[GGA-PBEsol] cubic ruthenium aluminide (space group Pm-3m, no. 221), kink in the step along [1-11] on the (110) surface, unreconstructed, from the vicinal (6 5 -2) surface with kinks 8.6 Å apart and terraces 8.0 Å wide, the sort of kink that has 0.5 fewer Al atoms than the crystal and its terraces would have: total coordination deficit per kink relative to the straight step (r_cut = 3.09 Å) = 1.33